DFT results

| Crystal | System | Method | Remark | Result |
|---|---|---|---|---|
| amorphous indium-zinc oxide (1:2 In:Zn) | O atom (bonded to 2 In and 2 Zn at 1.98 to 2.22 Å), sample 6, generated by quenching, no defect introduced | r²SCAN | such values missed their lab check; a learned potential made the glass; the sign means little, as η is near 1 | quadrupole coupling C_Q of ¹⁷O -2.59 MHz; field-gradient asymmetry η 0.92 |
| the reaction MoO2F2* → MoOF2* + O* on Mo(110) precovered with 10.7 Si per nm² | 1.12 nm² cell | harmonic transition-state theory on RPBE//rev-vdW-DF2 | the surface itself rearranges; an adsorbed state may be short-lived; the barrier may be too high, as the path starts above the reactants' lowest state; may be too fast, as any rise to the separated fragments isn't counted | log10 of the forward rate constant in s⁻¹ (200 °C) 1.3; log10 of the forward rate constant in s⁻¹ (300 °C) 3.4; log10 of the forward rate constant in s⁻¹ (400 °C) 4.8 |